gas-phase reaction WF6 + cyclo[NHSiH2NHSiH2] → W(NHSiH2NHSiH2F)F5, second reactant: a molecular model of a silazane ring of two Si; surface modeled: silicon nitride by PBE0-D3(BJ)//ωB97X-D3(BJ) (remark: not checked against measurements; a structure keeps a stray imaginary mode) → enthalpy change of the reaction at 298 K -135.6 kJ mol⁻¹
gas-phase reaction Ti(NEt2)4 → TiH(NEt2)3 + EtN=CHMe by ωB97M-V//PBE0-D3(BJ) (remark: not checked against measurements) → reaction enthalpy ΔH_r at T = 298 K 156.6 kJ mol⁻¹, reaction Gibbs energy, Δ_rG, at T = 298 K and p = 1 bar 98 kJ mol⁻¹, reaction Gibbs energy, Δ_rG, at T = 500 K and p = 1 bar 56 kJ mol⁻¹, reaction Gibbs energy, Δ_rG, at T = 700 K and p = 1 bar 15 kJ mol⁻¹